First-principles data

scalar-relativistic CCSD(T) gives the C–Ti pair (neutral atoms, isolated) (lowest electronic state found, classical scattering by the repulsive part of the potential, by centre-of-mass energy) (remark: not checked against measurements) a momentum transfer cross-section σmt at a collision energy of 100 eV of 1.90 Å², a momentum transfer cross-section σmt at a collision energy of 300 eV of 1.10 Å², a momentum transfer cross-section σmt at a collision energy of 1000 eV of 0.475 Å² and a momentum transfer cross-section σmt at a collision energy of 3000 eV of 0.188 Å².
scalar-relativistic CCSD(T) predicts that an isolated pair of neutral Cd and Sn atoms (lowest electronic state found, classical scattering by the repulsive part of the potential, by centre-of-mass energy) (remark: not checked against measurements) has a momentum transfer cross-section σmt at a collision energy of 100 eV of 5.45 Å² and a momentum transfer cross-section σmt at a collision energy of 300 eV of 3.58 Å².
scalar-relativistic MP2 predicts that an isolated neutral K–K atom pair (lowest electronic state found, classical scattering by the repulsive part of the potential, by centre-of-mass energy) (remark: not checked against measurements) has a momentum transfer cross-section σmt at a collision energy of 100 eV of 3.87 Å², a momentum transfer cross-section σmt at a collision energy of 300 eV of 2.08 Å², a momentum transfer cross-section σmt at a collision energy of 1000 eV of 0.939 Å² and a momentum transfer cross-section σmt at a collision energy of 3000 eV of 0.407 Å².
scalar-relativistic MP2 predicts that the Zr–Te pair (neutral atoms, isolated) (lowest electronic state found, classical scattering by the repulsive part of the potential, by centre-of-mass energy) (remark: not checked against measurements; less sure, as one determinant describes the pair poorly) has a momentum transfer cross-section σmt at a collision energy of 100 eV of 5.62 Å², a momentum transfer cross-section σmt at a collision energy of 300 eV of 3.47 Å², a momentum transfer cross-section σmt at a collision energy of 1000 eV of 1.89 Å² and a momentum transfer cross-section σmt at a collision energy of 3000 eV of 1.02 Å².